DFT results

the intermediate in the aqueous cleavage of the B-O bond of B(OH)2-OSi(OH)3 (a cluster model of borosilicate glass) by H3PO4 (no further explicit waters, etchant at 1 mol/L, associative path; at this point: adduct) was studied in B3LYP-D4/C-PCM, where its B–O distance to the leaving group equals 1.655 angstrom.
Within DFT-HSE06, a complex of an O vacancy and a F dopant on an O site in quartz (SiO2) [P3_221, no. 154] (net magnetization 1 μB (q = 0), 0 μB (q = -1), metastable geometry for q = -1) (remark: such values missed their lab check) is found to have a reorganisation energy λ for q = 0, starting at the q = -1 equilibrium geometry of 1.49 eV, a Huang–Rhys factor in charge state 0, starting from the geometry of charge state -1 of 37, an effective phonon energy ħΩ in charge state 0, along the 0/-1 configuration coordinate of 33 meV, a reorganisation energy λ for q = -1, starting at the q = 0 equilibrium geometry of 1.42 eV, a Huang–Rhys factor in charge state -1, starting from the geometry of charge state 0 of 35 and an effective phonon energy ħΩ in charge state -1, along the 0/-1 configuration coordinate of 34 meV.
A surface Al atom (bonded to 3 N, and to F of the adsorbate; 1.8 Å below the adsorbate-free surface's top heavy atom; one of 2 alike) beside intact adsorbed WF6 on AlN(0001), with three F for every four top Al atoms (coverage 1.00 per nm²) was studied in PBEsol ΔSCF on r2SCAN+rVV10 geometries (remark: its lab check passed, but had no case like this; the slab has an unscreened polarization field; the slab's own field lowers the top's lines by roughly 0.55 eV against the substrate's; a bond of the surface opens), where its Al 2p3/2 core-level shift with respect to the substrate line equals 0.46 eV.
Within DFT-r2SCAN, an O atom (bonded to 3 Zn; to 1 In and 3 Zn without the defect; 3.32 Å from the defect) at interstitial H (charge -1; as H on metal; nearest metals Zn at 1.6 Å, In at 1.9 Å, Zn at 2.1 Å, Zn at 2.6 Å and Zn at 3.2 Å) in amorphous In-Zn-O with In:Zn = 1:2 (remark: such values missed their lab check; a learned potential made the glass; usually not the lowest form at this charge) is found to have a ¹⁷O C_Q of -3.25 MHz and a η (EFG) of 0.19.